Compound  Case  Theory  Remark  Shortest lattice parameter of the pseudocubic cell [Å]  Intermediate-length cell edge in the pseudocubic setting [Å]  Largest pseudocubic lattice parameter [Å]
Pbcn-phase HfO<sub>2</sub> with Mg and Mo substituting 3.12% and 3.12% of the cations, respectively  zero stress, one Hf<sub>30</sub>MgMoO<sub>64</sub> special quasirandom structure (SQS)  r2SCAN  not checked against measurements  4.892  5.213  5.738
vacancy-compensated Ag-doped HfO<sub>2</sub> (monoclinic, P21/c) with 6.25% Ag on cation sites and 4.69% vacancies on O sites  zero stress, one Hf<sub>30</sub>Ag<sub>2</sub>O<sub>61</sub> special quasirandom structure (SQS)  HSE06  not checked against measurements  5.133  5.178  5.316
vacancy-compensated Sr-doped Pca2₁ HfO<sub>2</sub>, Sr on 6.25% of cation sites and vacancies on 3.12% of O sites  polar-phase (001) in-plane lattice, ε<sub>∥</sub> = -2%, this phase in its lowest-energy epitaxial orientation, single quasirandom Hf<sub>30</sub>Sr<sub>2</sub>O<sub>62</sub> supercell  r2SCAN+rVV10  not checked against measurements  4.921  5.153  5.281
calcium-doped tetragonal Hf<sub>0.75</sub>Zr<sub>0.25</sub>O<sub>2</sub> (space group P42/nmc) with Ca on 3.12% of its cation sites and compensating vacancies on 1.56% of its O sites  zero stress, one Hf<sub>23</sub>Zr<sub>8</sub>CaO<sub>63</sub> special quasirandom structure (SQS)  r2SCAN+rVV10  not checked against measurements  5.067  5.068  5.172
vacancy-compensated Ba-doped Hf<sub>0.5</sub>Zr<sub>0.5</sub>O<sub>2</sub> in the antipolar Pbca structure, 3.12% Ba on cation sites, 1.56% V_O on O sites  polar-phase (111) in-plane lattice, ε<sub>∥</sub> = +1%, this phase in its lowest-energy epitaxial orientation, single quasirandom Zr<sub>16</sub>Hf<sub>15</sub>BaO<sub>63</sub> supercell  LDA  not checked against measurements  5.009  5.068  5.238
vacancy-compensated Al-doped Pca2₁ HfO<sub>2</sub>, Al on 12.5% of cation sites and vacancies on 3.12% of O sites  polar-phase (001) in-plane lattice, ε<sub>∥</sub> = 0%, this phase in its lowest-energy epitaxial orientation, single quasirandom Hf<sub>28</sub>Al<sub>4</sub>O<sub>62</sub> supercell  r2SCAN+rVV10  not checked against measurements  4.973  5.027  5.248
silicon and cerium co-doped ZrO<sub>2</sub>, antipolar orthorhombic phase (Pbca), at 6.25% and 6.25% of cation sites, respectively  zero stress, one Zr<sub>28</sub>Si<sub>2</sub>Ce<sub>2</sub>O<sub>64</sub> special quasirandom structure (SQS)  r2SCAN+rVV10  not checked against measurements  5.050  5.110  5.258
antipolar orthorhombic (Pbca) HfO2 with Gd on 12.5% of the cation sites and compensating vacancies on 3.12% of the O sites  clamped to the polar phase's (111) plane at -2% biaxial strain, in its own lowest orientation, one quasi-random Hf28Gd4O62 cell  r2SCAN+rVV10  not checked against measurements  5.048  5.092  5.190
tetragonal (P42/nmc) Hf0.5Zr0.5O2 with Sc on 12.5% of the cation sites and Mo on 6.25% of the cation sites  stress-free, one quasi-random Hf13Zr13Sc4Mo2O64 cell  r2SCAN  not checked against measurements  5.069  5.082  5.205
tetragonal (P42/nmc) HfO2 with Mg on 3.12% of the cation sites and Nb on 6.25% of the cation sites  stress-free, one quasi-random Hf29Nb2MgO64 cell  r2SCAN  not checked against measurements; the tetragonal cell has distorted in this method  5.056  5.080  5.222
vacancy-compensated Ba-doped Pca2₁ HfO<sub>2</sub>, Ba on 6.25% of cation sites and vacancies on 3.12% of O sites  polar-phase (111) in-plane lattice, ε<sub>∥</sub> = 0%, this phase in its lowest-energy epitaxial orientation, single quasirandom Hf<sub>30</sub>Ba<sub>2</sub>O<sub>62</sub> supercell  r2SCAN  not checked against measurements  5.028  5.119  5.296
tetragonal ZrO<sub>2</sub> (P42/nmc) with cation sites 3.12% occupied by Mg and O sites 1.56% vacant for compensation and 3.12% vacant uncompensated  zero stress, one Zr<sub>31</sub>MgO<sub>61</sub> special quasirandom structure (SQS)  HSE06  not checked against measurements  5.073  5.073  5.188
monoclinic (P21/c) ZrO2 with Gd on 12.5% of the cation sites and compensating vacancies on 3.12% of the O sites  clamped to the polar phase's (001) plane at +2% biaxial strain, in its own lowest orientation, one quasi-random Zr28Gd4O62 cell  r2SCAN+rVV10  not checked against measurements  5.188  5.212  5.399
vacancy-compensated Er-doped Pca2₁ Hf<sub>0.5</sub>Zr<sub>0.5</sub>O<sub>2</sub>, Er on 6.25% of cation sites and vacancies on 1.56% of O sites  polar-phase (111) in-plane lattice, ε<sub>∥</sub> = 0%, this phase in its lowest-energy epitaxial orientation, single quasirandom Hf<sub>15</sub>Zr<sub>15</sub>Er<sub>2</sub>O<sub>63</sub> supercell  PBEsol  not checked against measurements  5.050  5.090  5.246
vacancy-compensated Lu-doped ZrO<sub>2</sub> in the antipolar Pbca structure, 6.25% Lu on cation sites, 1.56% V_O on O sites  polar-phase (001) in-plane lattice, ε<sub>∥</sub> = -2%, this phase in its lowest-energy epitaxial orientation, single quasirandom Zr<sub>30</sub>Lu<sub>2</sub>O<sub>63</sub> supercell  LDA  not checked against measurements  4.926  5.111  5.227
yttrium-substituted tetragonal HfO<sub>2</sub> (P42/nmc) with a cation doping level of 12.5%, a compensating vacancy concentration of 3.12% of O sites and sequential dopant filling of adjacent cation layers parallel to (010) of the ferroelectric phase  Hf<sub>28</sub>Y<sub>4</sub>O<sub>62</sub> supercell, cell shape and volume relaxed to zero stress  PBEsol  the tetragonal cell is distorted, and is tetragonal only on average  5.101  5.108  5.130
lanthanum and niobium co-doped ZrO<sub>2</sub>, antipolar orthorhombic phase (Pbca), at 6.25% and 6.25% of cation sites, respectively  polar-phase (001) in-plane lattice, ε<sub>∥</sub> = 0%, this phase in its lowest-energy epitaxial orientation, single quasirandom Zr<sub>28</sub>La<sub>2</sub>Nb<sub>2</sub>O<sub>64</sub> supercell  LDA  not checked against measurements  5.023  5.052  5.231
vacancy-compensated Ca-doped HfO<sub>2</sub> in the antipolar Pbca structure, 6.25% Ca on cation sites, 3.12% V_O on O sites  polar-phase (111) in-plane lattice, ε<sub>∥</sub> = 0%, this phase in its lowest-energy epitaxial orientation, single quasirandom Hf<sub>30</sub>Ca<sub>2</sub>O<sub>62</sub> supercell  PBEsol  not checked against measurements  5.000  5.087  5.238
tetragonal (P42/nmc) HfO2 with Lu on 6.25% of the cation sites and compensating vacancies on 1.56% of the O sites  clamped to the polar phase's (111) plane at -2% biaxial strain, in its own lowest orientation, one quasi-random Hf30Lu2O63 cell  PBEsol  not checked against measurements; the tetragonal cell is distorted, and is tetragonal only on average  5.067  5.081  5.200
vacancy-compensated Ba-doped Hf<sub>0.5</sub>Zr<sub>0.5</sub>O<sub>2</sub> in the antipolar Pbca structure, 6.25% Ba on cation sites, 3.12% V_O on O sites  polar-phase (001) in-plane lattice, ε<sub>∥</sub> = 0%, this phase in its lowest-energy epitaxial orientation, single quasirandom Hf<sub>15</sub>Zr<sub>15</sub>Ba<sub>2</sub>O<sub>62</sub> supercell  PBEsol  not checked against measurements  5.033  5.111  5.286
Pbcn-phase HfO<sub>2</sub> with La and V substituting 3.12% and 3.12% of the cations, respectively  zero stress, one Hf<sub>30</sub>LaVO<sub>64</sub> special quasirandom structure (SQS)  LDA  not checked against measurements  4.918  5.122  5.582
antipolar orthorhombic (Pbca) Hf0.5Zr0.5O2 with Tm on 18.8% of the cation sites and compensating vacancies on 4.69% of the O sites  stress-free, one quasi-random Hf13Zr13Tm6O61 cell  r2SCAN+rVV10  not checked against measurements; a more distorted form of the stress-free antipolar phase is lower  5.094  5.134  5.215